{"formula": "Cs3Mo2O6F3", "sg": "P63/mmc", "xc": "DFT-r2SCAN", "Cs 5p orbital occupancy per atom": 6.0, "centroid of the occupied Cs 5p PDOS (E_VBM = 0) [eV]": -5.48, "Mo 4d orbital occupancy per atom": 3.4, "centroid of the occupied Mo 4d PDOS (E_VBM = 0) [eV]": -3.16, "O 2p orbital occupancy per atom": 4.7, "centroid of the occupied O 2p PDOS (E_VBM = 0) [eV]": -1.30}
{"formula": "ScZrAg6", "sg": "C2/m", "xc": "DFT-r2SCAN", "first-neighbor distance r(Ag–Ag) [angstrom]": 2.92, "minimum Sc–Ag interatomic distance [angstrom]": 2.92, "minimum Zr–Ag interatomic distance [angstrom]": 2.92}
{"formula": "Na3CoSc3O8", "sg": "R-3m", "xc": "r²SCAN+U", "density-of-states mass of conduction electrons [m₀]": 1.7, "effective density of states for electrons at room temperature [per cm³]": 5.6e+19, "splitting between the lowest CB and the next like-spin CB [eV]": 0.22, "hole effective mass [m₀]": 3.6, "m_dh* [m₀]": 5.9, "effective density of states for holes at room temperature [per cm³]": 3.6e+20}
{"formula": "Ge2Te2S", "sg": "Cmc21", "xc": "r²SCAN+rVV10", "color coordinate L*": 74, "CIELAB a* (+ red, − green)": 1, "CIE b*": -7, "C*": 7}